transition-state theory on RPBE//r²SCAN+rVV10 predicts that the reaction Cl* + H* → HCl(g) (recombinative desorption) at neighbouring atoms of two dimers in one row (Si-Cl and Si-H) on otherwise hydrogen-terminated silicon (001)-(2×1) with one germanium atom in the nearest equivalent top site not bonded to the reaction site (2.36 nm² cell) (remark: r2SCAN+rVV10 missed its lab check on barriers; a lower path may exist; the saddle may be that of another motion) has a log10 of the rate constant of crossing the barrier in s⁻¹ (400 °C) of -6.6, a log10 of the rate constant of crossing the barrier in s⁻¹ (600 °C) of -1.7, a log10 of the rate constant of crossing the barrier in s⁻¹ (800 °C) of 1.4 and a log10 of the rate constant of crossing the barrier in s⁻¹ (1000 °C) of 3.5. transition-state theory on HSE06-D3(BJ)//r²SCAN+rVV10 predicts that the reaction SiH2Cl* + H* → SiH2* + HCl(g) (elimination from an adsorbed fragment; the group's Cl leaves with the other site's H) at two neighbouring atoms of a step's edge (Si-SiH2Cl and Si-H) on otherwise hydrogen-terminated Si(001) 2x1 surface with non-rebonded SB-type steps (4.73 nm² cell) (remark: not checked against measurements; a lower path may exist; the products lie above the transition state) has a log10 of the rate constant of crossing the barrier in s⁻¹ (400 °C) of -8.5, a log10 of the rate constant of crossing the barrier in s⁻¹ (600 °C) of -3.6, a log10 of the rate constant of crossing the barrier in s⁻¹ (800 °C) of -0.5 and a log10 of the rate constant of crossing the barrier in s⁻¹ (1000 °C) of 1.6. transition-state theory on RPBE//r²SCAN+rVV10 gives the reaction O-H* + O-AlEt2* → (O)2AlEt* + C2H6 (later ligand exchange; following O-H* + AlEt3 → O-AlEt2* + C2H6; the grafted Al is bonded to one O and one OH of the surface) on amorphous SiO2 with 4.1 OH per nm² (1.45 nm² cell) (remark: r2SCAN+rVV10 missed its lab check on barriers; a higher saddle may lie on the way; one patch of a glass that a learned potential made) a log10 of the rate constant of crossing the barrier in s⁻¹ (100 °C) of 4.5, a log10 of the rate constant of crossing the barrier in s⁻¹ (200 °C) of 6.1, a log10 of the rate constant of crossing the barrier in s⁻¹ (300 °C) of 7.2 and a log10 of the rate constant of crossing the barrier in s⁻¹ (400 °C) of 7.9.